{"compound": "rearranged form of amorphous InGaZnO4 with OH, then modified (OH replaced by Cl: 3.4 per nm²)", "system": "recoil ejection of InCl from the surface, kick along the outward normal to the group InCl as a whole, which has 4 In-O bonds to the surface and whose In lies 1.89 Å below the highest atom, 1.16 nm² cell at 0 K, one trajectory after a recoil of 14.02 eV, the departing fragment being the kicked atoms with any ligands that hung on them, less any that have broken away", "method": "r²SCAN molecular dynamics", "remark": "a learned potential made the glass", "magnetic moment within the departing fragment's atomic spheres at 122.8 fs [Bohr magnetons]": 0.41, "magnetic moment within the departing fragment's atomic spheres at 157.3 fs [Bohr magnetons]": 0.46, "magnetic moment within the departing fragment's atomic spheres at 196.3 fs [Bohr magnetons]": 0.43}
{"compound": "the reaction CNH2* → NH2* + C* on Co/Si-terminated CoSi2(110)", "method": "RPBE//rev-vdW-DF2", "forward activation barrier from the adsorbed reactant [eV]": 1.58}
{"compound": "Cu substituting for Ir at the metastable form of the coincidence interface of IrAl(110) with O-terminated α-quartz SiO2(0001)", "system": "one solute atom per 1.27 nm², matched at 10:6 surface cells, rotated by 0°, SiO2 strained by 1.4% and -0.6%", "method": "DFT-r2SCAN", "remark": "this method missed its lab check; an idealized interface, with no sites tried inside the SiO2; the partner has distorted; the clean interface may be only metastable; the host has moments that may be an artifact; the conductor would break within itself first; the fracture surfaces are metastable; the bare oxygen-rich face may have a lower form", "Rice-Wang strengthening energy per solute atom (positive = strengthening, negative = embrittling), solute remaining on the IrAl surface [eV]": 0.18, "W_sep(segregated) − W_sep(clean) per unit area, solute on the IrAl fracture surface [J/m2]": 0.02}
{"compound": "gaseous AlMe2(iPr-amd)", "system": "name: (N,N'-diisopropylacetamidinato)dimethylaluminium", "method": "ωB97X-D3(BJ)", "Al partial atomic charge (Hirshfeld) [e]": 0.47, "Hirshfeld partial charge on each Me ligand [e]": -0.23, "Hirshfeld charge on the N,N'-diisopropylacetamidinato ligand [e]": 0.00}
{"compound": "rutile tin dioxide", "space_group": "P42/mnm", "system": "C_O defect, net spin 1 μB at charge +3 and 0 μB at charge +2", "method": "HISS", "remark": "it has rearranged away from the named sites; the same atoms are lower as another defect; a lower electronic state was found; the carrier changes its orbital on the way; one vibration describes it poorly; such barriers missed their lab check, and real ones can be far lower", "Eb (Marcus), electron capture, q = +3 [eV]": 0.06, "ΔEb for hole capture, q = +2 (classical, from potential energy curves along the configuration coordinate) [eV]": 0.02, "nonradiative hole capture barrier in the Marcus approximation, charge state +2 before capture [eV]": 0.02}
{"compound": "CaTiO3 (perovskite, 8 f.u. cell, 1 Na in place of Ca, 1 Nb in place of Ti)", "system": "one quasi-random cell, stress-free, space group P1, pseudocubic axes a ≤ b ≤ c", "method": "r²SCAN+rVV10", "remark": "not checked against measurements; the perovskite cell's tilts and polarity may come from its cation order; includes local shifts around the defects", "mean polar off-centring of titanium along the a axis [Å]": 0.017, "mean polar off-centring of titanium along the b axis [Å]": 0.012, "avg. Ti polar shift ∥ c [Å]": 0.073}
{"compound": "amorphous indium gallium zinc oxide with an atomic ratio of In:Ga:Zn = 2:1:3", "system": "Zn atom (bonded to 4 O at 1.90 to 2.09 Å), defect-free, quenched sample 5", "method": "DFT-r2SCAN", "remark": "such values missed their lab check; a learned potential made the glass", "⁶⁷Zn quadrupole coupling C_Q (eQV_zz/h) [MHz]": 25.1, "asymmetry parameter η of the electric field gradient tensor": 0.49}
{"compound": "germanium", "system": "F_i-Sb_Ge associate, at the measured lattice, charge 0, atom: F with 1 Sb at 2.31 Å and 9 Ge at 2.49 to 2.92 Å, part of the defect", "method": "PBEsol ΔSCF on r²SCAN geometries", "remark": "such values missed their lab check, which had only other elements; one k-point can split like atoms by about 0.3 eV", "F 1s XPS chemical shift vs. interstitial F (q = -1) [eV]": 0.47}
{"compound": "rhombohedral platinum cobalt oxide", "space_group": "R-3m", "system": "delafossite structure, in shear on (0001) along [01-10], other stresses relaxed", "method": "DFT-r2SCAN", "modulus of rigidity at low strain [GPa]": 85}
{"compound": "polar orthorhombic (Pca21) ZrO2", "system": "clamped to the polar phase's (101) plane at +3% biaxial strain, in its own lowest orientation", "method": "r²SCAN+rVV10", "cell volume divided by the number of cation sites [Å^3]": 35.08, "mean biaxial stress (tension positive) [GPa]": 8.8}
{"compound": "bare TiN(100)", "system": "ordered monolayer of the thiol C6H5F9S (R-SH → RS* + ½ H2, R = 1H,1H,2H,2H-perfluorohexyl), 3.2 molecules per nm², 2 per cell", "method": "rev-vdW-DF2", "remark": "this kind of calculation missed its lab check", "coating thickness t (highest atom of the surface before coating to highest atom of the monolayer, H ignored) [Å]": 8.5}
{"compound": "ordered Hf0.5Zr0.5O2", "space_group": "Pc", "system": "Ta_Hf defect, polar orthorhombic phase, Hf and Zr in alternate (001) planes, charge -1, spin 1, about C1 symmetry", "method": "PBEsol on HSE06 geometries", "net spin magnetization summed over all Hf sites [electrons]": 0.10, "net spin magnetization summed over all O sites [electrons]": 0.55, "net spin magnetization summed over all Ta sites [electrons]": 1.03, "net spin magnetization summed over all Zr sites [electrons]": 0.33}
{"compound": "A-type lanthanum oxide", "system": "H_i defect, charge -1, D3d symmetry, local vibrational mode: the highest of 3, 2-fold degenerate", "method": "RPBE at r²SCAN's lattice", "ω_harm (70-site cell, 1 k-point) [cm-1]": 969}
{"compound": "gaseous CH2(SiH3)2", "system": "name: 1,3-disilapropane", "method": "binary-encounter-Bethe (BEB) theory on G0W0 levels//ωB97X-D3(BJ)", "remark": "not checked against measurements", "total electron ionization cross section at 100 eV [Å²]": 11.1, "total electron ionization cross section at 200 eV [Å²]": 8.30, "total electron ionization cross section at 500 eV [Å²]": 4.63, "total electron ionization cross section at 1000 eV [Å²]": 2.75}
{"compound": "CH2CH2I* dissociation to C2H4* + I* at the (111) surface of platinum", "method": "rev-vdW-DF2", "remark": "not checked against measurements", "reaction energy with each species adsorbed separately [eV]": -1.43}
{"compound": "gas-phase protolysis Ir(cod)Cp + HI → Ir(cod)I + CpH", "system": "cod: 1,5-cyclooctadiene", "method": "ωB97X-D3(BJ)", "S(TS) − S(separated reactants) at 298 K and 1 bar on the singlet spin surface [J/(mol K)]": -154.5, "ZPE(TS) − ΣZPE(isolated reactants) for the singlet path [kJ/mol]": 10.5}
{"compound": "β-Si3N4(0001) with 6.0 NH2 and 6.0 NH per nm²", "system": "etch step (*N)2SnF2 + HF(g) + H2O(g) → (*N)SnF3···*NH + H2O(g) (HF adding across the Sn-N back bond, with H2O as the proton's relay; once the site has reacted with 1 HF; Sn in place of the reacting Si atom; the site also has a dative bond to *NH2), 1.50 nm² cell", "method": "r²SCAN+rVV10", "remark": "a proton is already shared or passed in the adsorbed state", "zero-point contribution to the activation barrier measured from the adsorbed reactant [eV]": -0.06, "E_coads(with ZPE) − E_coads(without ZPE) for both molecules before reaction [eV]": 0.15}
{"compound": "otherwise hydrogen-terminated diamond(111)", "system": "reaction H(g) + SiH2Cl* → SiH2* + HCl(g) (abstraction by a radical) at a surface C atom, a neighbouring C bears H, 0.88 nm² cell", "method": "HSE06-D3(BJ)//r²SCAN+rVV10", "remark": "not checked against measurements", "adsorption energy before reaction (negative if bound) [eV]": -0.03, "reaction energy from separated reactants to separated products [eV]": 0.02, "ΔE_rxn from the separated reactants to the adsorbed products, prior to desorption [eV]": -0.14, "desorption energy E_des (gaseous product) [eV]": 0.16}
{"compound": "N on O's site near the interface of SiO2 on Si(001)", "system": "0.5 Å into the amorphous SiO2 from interface 2, at a site bonded to 2 Si", "method": "DFT-HSE06", "remark": "one site in one model; this method missed its lab check", "E(0/-1) − EV, with EV of Si [eV]": 0.11, "EC − Et (0/-1, Si) [eV]": 1.02, "Et − Ev (0/-1), a-SiO2 [eV]": 3.96, "trap level (0/-1) below EC of a-SiO2 [eV]": 3.51}
{"compound": "bare GaSb(110)", "system": "etch step Br2(g) → 2 Br (each on 1 Ga) (Br2 breaking its Br-Br bond), 1.58 nm² cell", "method": "RPBE//r²SCAN+rVV10", "remark": "not checked against measurements", "product energy minus the sum of the isolated reactant energies [eV]": -1.97}
{"compound": "4H-SiC", "space_group": "P63mc", "system": "As on Si's site next to Cl on C's site, on the hexagonal site of C and the hexagonal site of Si, net spin 1 μB at charge +1 and 0 μB at charge 0", "method": "HISS", "remark": "depends on the cell's size; this method missed its lab check", "(+1/0) CTL above the VBM [eV]": 2.96, "(+1/0) CTL below the CBM [eV]": 0.73}
{"compound": "pristine monoclinic WO3(001) slab after swapping 5.5 O atoms per nm² for 2 Cl atoms each", "system": "1.08 nm² cell", "method": "HSE06//r²SCAN+rVV10", "remark": "a rebuilt layer, which a real surface needn't reach", "change in the vacuum level from the unmodified surface, with potentials aligned deep in the slab [eV]": 0.17}
{"compound": "bixbyite indium oxide", "space_group": "Ia-3", "system": "Si_In-F_O associate, charge +2, C1 symmetry, local vibrational mode: the highest of 5, mainly a stretch of O-Si", "method": "DFT-r2SCAN", "remark": "its lab check passed, but had no case like this", "Δω_harm (²⁸Si→³⁰Si at defect Si) [cm-1]": -9.5, "harmonic wavenumber shift Δν for ¹⁸O-for-¹⁶O substitution at one oxygen atom 1.67 Å from the defect's silicon [cm-1]": -24.3}
{"compound": "γ-InSe:P (R3m) with 2% of Se replaced by P (3.4 × 10^20 cm^-3)", "system": "bulk layered crystal, periodic array of neutral dopants, site beside 3 In (in its layer's lower half, along z), at the undoped r2SCAN+rVV10 lattice, site symmetry 3m, no spin-orbit coupling", "method": "r²SCAN on r²SCAN+rVV10 geometries", "remark": "not checked against measurements; another form is close in energy, and other methods may prefer it", "Fermi level position below the valence band maximum [eV]": 0.211, "depth of EF below the CB edge [eV]": 0.970}